formula & symmetry & theory & ΔEf [eV per atom] \\
\hline
GdZnAl & P6_3/mmc, no. 194 & r2SCAN meta-GGA & -0.48 \\